* Y3Pt2Ge3 (Cmcm), (010) surface: DFT (r2SCAN) work function φ 3.15 eV
* Zr₂N₂Te (I4/mmm, No. 139), (001) surface: r²SCAN+rVV10 work function φ 4.83 eV
* HfTi₂Si₆ (Cmcm, No. 63), (132) surface: DFT (r2SCAN) work function φ 4.33 eV
* La₃ScO (Pm-3m, No. 221), (111) surface: r²SCAN+rVV10 work function φ 3.36 eV
* YbNiSn (Pnma, No. 62), (201) surface, no spin: DFT (r2SCAN) work function φ 3.43 eV
* Pt₃Ge (Imma, No. 74), (110) surface: DFT (r2SCAN) work function φ 5.34 eV
* NiGe2 (P4/mbm), (112) surface, no spin: DFT (r2SCAN) work function φ 4.68 eV
* TiW2B4 (Pmma), (015) surface: DFT (r2SCAN) work function φ 4.68 eV
* ScW2Mo (F-43m), (110) surface: DFT (r2SCAN) work function φ 4.32 eV
* HfRe (Pm-3m, No. 221), (221) surface: DFT-PBEsol work function φ 4.21 eV
* Sr₂Pa₃Hf₅N₁₀ (C2/m, No. 12), (100) surface: DFT (r2SCAN) work function φ 2.09 eV
* Hf₃Pt (Pm-3n, No. 223), (310) surface: DFT (r2SCAN) work function φ 3.63 eV
* Tb4Zr2N5 (P-3m1), (01-13) surface: DFT (r2SCAN) work function φ 2.50 eV
* CoCu₁₂ (Im-3, No. 204), (111) surface: DFT-PBEsol work function φ 4.69 eV
* Pt4BeGe2Si (P21), (20-1) surface: DFT-PBEsol work function φ 4.88 eV
* MgIn₂ (I4/mmm, No. 139), (103) surface: r²SCAN+rVV10 work function φ 3.89 eV
* HoErWB₆ (Pbam, No. 55), (311) surface: r²SCAN+rVV10 work function φ 3.84 eV
* NbPt₂ (Immm, No. 71), (051) surface: DFT (r2SCAN) work function φ 4.89 eV
* LuScO₂ (R-3m, No. 166), (11-23) surface: DFT (r2SCAN) work function φ 3.00 eV
* ScPtAs (F-43m), (110) surface: DFT (r2SCAN) work function φ 3.83 eV
* TiPd₅In₄ (Cmmm, No. 65), (010) surface: DFT (r2SCAN) work function φ 4.52 eV
* NbPd₃ (P6₃/mmc, No. 194), (20-21) surface: DFT (r2SCAN) work function φ 4.80 eV
* SrPd5 (P6/mmm), (30-31) surface: DFT (r2SCAN) work function φ 4.04 eV
* SmFe2Si2 (I4/mmm), (105) surface: DFT (r2SCAN) work function φ 3.42 eV
* Ta2FeOsAl2 (Cmcm), (111) surface: DFT (r2SCAN) work function φ 4.23 eV
* HfNbBC (Cmcm, No. 63), (010) surface: DFT (r2SCAN) work function φ 5.25 eV
* Zr₄N₅H (I4, No. 79), (110) surface: DFT (r2SCAN) work function φ 2.49 eV
* Sc₂SeS (R-3m, No. 166), (10-17) surface: DFT (LDA) work function φ 3.64 eV
* Ge₃AsTe₄ (Imm2, No. 44), (100) surface: r²SCAN+rVV10 work function φ 4.46 eV
* ZrGeSi (Cmcm, No. 63), (131) surface: DFT (r2SCAN) work function φ 4.32 eV
* Cr₂Si (I4/mcm, No. 140), (101) surface: DFT (r2SCAN) work function φ 4.13 eV
* Cu2Be3B (R-3m), (02-21) surface: DFT-PBEsol work function φ 4.78 eV